Si7Se12S2 (space group I-4, tetragonal) was studied in HSE06, where its computed least direct gap equals 3.65 eV, its density equals 2.15 g/cm³ and its energy above competing phases equals 18 meV/atom. Within r2SCAN, RhBO3 (space group R-3c, rhombohedral) is found to have a volume of 9.0 Å³ per atom. Within r2SCAN, Ba2HfNbO6 (space group Fm-3m, cubic) is found to have a spin polarisation of the current, negative for the minority spin of 0.00 %, a lowest plasma frequency of any direction of 2.78 eV, a highest plasma frequency of any direction of 2.78 eV, a resistivity times mean free path of 27.5 10⁻¹⁶ Ω m², a resistivity times mean free path, along the best axis of 27.5 10⁻¹⁶ Ω m² and a resistivity times mean free path, along the worst axis of 27.5 10⁻¹⁶ Ω m². Within HSEsol, MgAl4Te7 (space group Imm2, orthorhombic) is found to have a net moment of 0.00 μB per atom.